r2SCAN+rVV10 run on bare ruthenium(0001), thiophene adsorbed, in-plane cell area 1.01 nm² finished: d(S_ads–Ru_surf), shortest = 2.34 Å, d(C_ads–Ru_surf), shortest = 2.13 Å, maximum C-S bond elongation upon adsorption = 6 %, net QTAIM (Bader) charge of the adsorbed species = -0.36 e